Computed values

At the CCSD(T)//ωB97X-D3(BJ) level, the gas-phase DEA channel GaH3(thf) + e⁻ → H⁻ + GaH2(thf) (thf: tetrahydrofuran) (remark: not checked against measurements) shows a 0 K thermochemical limit for the reaction of 2.85 eV.
At the B2GP-PLYP-D3(BJ)//ωB97X-D3(BJ) level, electron-impact ion-pair formation from gas-phase BF2Cl giving BFCl⁺ and F⁻ (remark: not checked against measurements) shows a 0 K thermochemical limit for the reaction of 11.65 eV.
At the CCSD(T)//ωB97X-D3(BJ) level, the gas-phase reaction e + MoCl2(CO)2 → CO⁺ + MoCl2(CO) + 2e (remark: not checked against measurements; a ground state's spin is unsure) shows a 0 K thermochemical limit for the reaction of 15.70 eV.
At the B2GP-PLYP-D3(BJ)//ωB97X-D3(BJ) level, F⁻ production by DEA to gas-phase BiF3 with BiF2 as the neutral fragment (remark: not checked against measurements) shows a 0 K thermochemical limit for the reaction of 1.03 eV.
At the r²SCAN-D4//ωB97X-D3(BJ) level, the gas-phase dissociative ionization e⁻ + AlMe3(SMe2) → AlMe3⁺ + Me2S + 2 e⁻ (remark: not checked against measurements) shows a 0 K thermochemical limit for the reaction of 9.42 eV.
According to PBE0-D3(BJ)//ωB97X-D3(BJ), the gas-phase dissociative electron attachment e⁻ + PBr2 → PBr + Br⁻ (remark: not checked against measurements) has a 0 K thermochemical limit for the reaction of -0.51 eV.
At the CCSD(T)//ωB97X-D3(BJ) level, the gas-phase dissociative ionization e⁻ + AlH2Me → AlHMe + H⁺ + 2 e⁻ (remark: not checked against measurements) shows a 0 K thermochemical limit for the reaction of 17.22 eV.
At the B2GP-PLYP-D3(BJ)//ωB97X-D3(BJ) level, the gas-phase dissociative electron attachment e⁻ + SiCl2(NEtMe) → SiCl(NEtMe)⁻ + Cl (remark: not checked against measurements) shows a 0 K thermochemical limit for the reaction of 2.50 eV.
At the CCSD(T)//ωB97X-D3(BJ) level, the gas-phase dissociative electron attachment e⁻ + CHF2CF2CH2F → CH2FCF2⁻ (as loosely held pieces) + CHF2 (parent molecule: 1,1,2,2,3-pentafluoropropane) (remark: not checked against measurements) shows a 0 K thermochemical limit for the reaction of 1.75 eV.
At the ωB97M-V//ωB97X-D3(BJ) level, dissociative ionization of gaseous Al(CF3)Cl2 into Al(CF3)Cl + Cl⁺ + 2 e⁻ by electron impact (remark: not checked against measurements) shows a 0 K thermochemical limit for the reaction of 18.03 eV.
At the ωB97M-V//ωB97X-D3(BJ) level, gas-phase negative ion formation via e⁻ + RuFCl2 → RuCl2⁻ + F (remark: not checked against measurements) shows a 0 K thermochemical limit for the reaction of 0.51 eV.
According to CCSD(T)//ωB97X-D3(BJ), the gas-phase electron-impact dissociative ionization e + VS2 → VS⁺ + S + 2e (remark: not checked against measurements; some of this molecule's thresholds have a large triples correction; spin-contaminated) has a 0 K thermochemical limit for the reaction of 11.89 eV.
According to PBE0-D3(BJ)//ωB97X-D3(BJ), the gas-phase dissociative electron attachment e⁻ + 4-CF3C6H4NH2 → C7H4F3 (SMILES FC(F)(F)c1cc[c]cc1) + NH2⁻ (parent molecule: 4-(trifluoromethyl)aniline) (remark: not checked against measurements) has a 0 K thermochemical limit for the reaction of 3.98 eV.
According to r²SCAN-D4//ωB97X-D3(BJ), the gas-phase dissociative electron attachment e⁻ + MnCl → Mn + Cl⁻ (remark: not checked against measurements) has a 0 K thermochemical limit for the reaction of 0.52 eV.
According to ωB97M-V//ωB97X-D3(BJ), the gas-phase ion-pair formation e⁻ + ZnMe(Me-amd) → ZnMe⁺ + Me-amd⁻ + e⁻ (Me-amd: N,N'-dimethylacetamidinato) (remark: not checked against measurements) has a 0 K thermochemical limit for the reaction of 9.23 eV.
At the PBE0-D3(BJ)//ωB97X-D3(BJ) level, the gas-phase electron-impact dissociative ionization e + ClCN → CCl⁺ + N + 2e (parent molecule: cyanogen chloride) shows a 0 K thermochemical limit for the reaction of 16.96 eV.